DFT results

When an As dangling bond (backed by two Ga) with added F near the interface of Al2O3 on As-terminated GaAs(001) (interface 1 (Al2O3 on the upper As-terminated GaAs(001) face), 0.7 Å into the GaAs) is calculated with HISS (remark: one site in one model; shallow levels aren't counted; a lower structure may be missing; the passivant doesn't stay bonded at the defect; the defect moves or rebonds away from this site), the charge state stable throughout the band gap of GaAs is 0.00 e.